At the DFT (r2SCAN) level, alpha-CdSO4 [Pmn21] shows a mass per unit volume of 4.71 g/cm^3, a decomposition energy (negative if stable) of -92 meV/atom and a cohesion energy of 4.10 eV/atom. Measurements on it find a density of 4.691 g/cm³ (orthorhombic).

According to DFT (r2SCAN), KBaTe$_4$ [I422, tetragonal] has a mass per unit volume of 4.88 g/cm^3, a cohesion energy of 3.04 eV/atom and a N(E$_F$) of 0.231 per eV per atom.

At the DFT (r2SCAN) level, ordered CsAuSe$_{0.5}$S$_{0.5}$ [Amm2, orthorhombic] shows a mass per unit volume of 6.02 g/cm^3, a decomposition energy (negative if stable) of 1 meV/atom and a cohesion energy of 3.18 eV/atom.

According to DFT (r2SCAN), ThMnCuGe$_2$ [P4/nmm, tetragonal] has a mass per unit volume of 9.04 g/cm^3, a decomposition energy (negative if stable) of 14 meV/atom, a cohesion energy of 4.71 eV/atom and a N(E$_F$) of 0.35 per eV per atom.